Simulation summary

DFT (PBEsol) run on CrB-type CaSi (remark: not checked against measurements) finished: (ħω_p,a)² = 8.78 eV², (ħω_p,b)² = 4.89 eV², ħ²ω_p² (Drude, E ∥ c) = 13.5 eV²
RPBE on rescaled r2SCAN geometries run on cubic NiAl (space group Pm-3m, No. 221), suspended (110)-oriented film, 3.04 nm in thickness,, 15 atomic layers thick, top surface covered by an ordered oxygen overlayer at 8.6 atoms nm⁻², T = 300 K, current ∥ [001] (remark: not checked against measurements) finished: conductance per unit width in the ballistic limit = 31.6 G₀/nm, ballistic conductance per unit cross-sectional area = 0.793 ×10¹⁵ S/m², bulk-normalized ballistic conductance per area = 0.821, σ/σ_bulk (same constant τ) = 0.652, G_bal/G_bal,clean along the same crystal direction = 0.856
DFT (r2SCAN) run on amorphous In-Ga-Zn oxide (In:Ga:Zn = 4:2:3), O atom (bonded to 1 In, 1 Ga and 2 Zn at 1.86 to 2.24 Å), defect-free, quenched sample 2 (remark: such values missed their lab check; a learned potential made the glass) finished: oxygen-17 quadrupolar coupling C_Q = 3.60 MHz, EFG asymmetry parameter η = 0.63
harmonic transition-state theory on rev-vdW-DF2 run on the reaction CH3C(C)CCH2* + O* → CH3C(C)CCH* + OH* on Ru(0001) (remark: this method missed its lab check on barriers) finished: log10 of the forward rate coefficient in s⁻¹ per surface site at 200 °C, for unit coverages of the reactants = -1.1, log10 of the forward rate coefficient in s⁻¹ per surface site at 300 °C, for unit coverages of the reactants = 1.5, log10 of the forward rate coefficient in s⁻¹ per surface site at 400 °C, for unit coverages of the reactants = 3.2, log10 kb (s⁻¹ per site, unit coverages) at 300 °C = 4.2
ωB97M-V//ωB97X-D3(BJ) run on gaseous Mo(PF3)3, name: tris(trifluorophosphine)molybdenum finished: r.m.s. radius of the attached electron's orbital in the geometry-optimised anion = 2.0 Å
harmonic transition-state theory on rev-vdW-DF2 run on surface step CH2CO* + O* → CHCO* + OH* on the (110) face of tungsten (remark: this method missed its lab check on barriers) finished: log10 of the forward rate coefficient in s⁻¹ per surface site at 200 °C, for unit coverages of the reactants = -1.3, log10 of the forward rate coefficient in s⁻¹ per surface site at 300 °C, for unit coverages of the reactants = 1.3, log10 of the forward rate coefficient in s⁻¹ per surface site at 400 °C, for unit coverages of the reactants = 3.2, log10 kb (s⁻¹ per site, unit coverages) at 300 °C = 5.8
rev-vdW-DF2 run on MoCl5 adsorbed on the Mo(110) surface (remark: some starts fell apart, so it may be short-lived) finished: ΔE_ZPE upon adsorption = 0.01 eV, net charge of the adsorbed species by Bader analysis = -1.92 e, work function change upon adsorption at one adsorbate per 1.12 nm² = 0.49 eV, highest harmonic vibrational frequency of the adsorbate = 342 cm-1
optB86b-vdW run on a stack of α-In2Se3 (fourfold side down), α-In2Se3 (fourfold side up) and α-In2Se3 (fourfold side down) (bottom to top) in AbBcA CaBbC AbBcA stacking, sites lettered from the bottom, anions in capitals (remark: not checked against measurements) finished: E_VBM − E_vac (top side) = -6.392 eV, conduction band edge with respect to the vacuum level above the slab = -6.010 eV
B2GP-PLYP-D3(BJ)//ωB97X-D3(BJ) run on Mo(CO)2(PH3)⁻ formation through loss of neutral CO in DEA to gaseous Mo(CO)3(PH3) (remark: not checked against measurements) finished: thermodynamic threshold energy at 0 K = 0.97 eV
hybrid DFT (HSE06) run on O2 as a molecular interstitial in an amorphous oxide with cation composition In:Zn = 1:3, at a site beside a void where it rests at charge 0 as a triplet O2 molecule, with O bonded to Zn at 2.23 Å, and O bonded to In at 2.48 Å, Fermi level at the conduction band minimum, against O2 gas (remark: a learned potential made the glass; not checked against measurements, and a related check on crystals missed; without dispersion; one site in one model) finished: charged-state formation energy (q = 0) = 2.00 eV, charged-state formation energy (q = -1) = 0.80 eV, charged-state formation energy (q = -2) = 0.64 eV
r2SCAN+rVV10 run on bare TiN(100) slab, reaction pyrrole → C4H4N* + H* (by C-H scission, on the surface's metal atoms), 1.16 nm² of surface per supercell finished: q_Bader of the reacting Ti atom at the transition state = 1.83 e, q_Bader of the reacting C atom at the transition state = 0.23 e, q_Bader of the reacting H atom at the transition state = -0.25 e
r2SCAN+rVV10 run on amorphous-phase TiO2, reaction Ti-O + HF → Ti-F + H-O of one molecule with one Ti-O bond, encounter complex before reaction at one 1.88 Å bond selected for a low-lying TS, attacked Ti centre with 6 O ligands, departing O linked to 3 Ti at 94° and 131° to that bond (remark: a learned potential made the glass) finished: QTAIM charge of the attacked Ti center = 2.30 e, Bader charge q(O) of the leaving atom = -1.17 e, Bader effective charge of the F atom originating from the molecule = -0.79 e, QTAIM charge of the transferred H atom = 0.74 e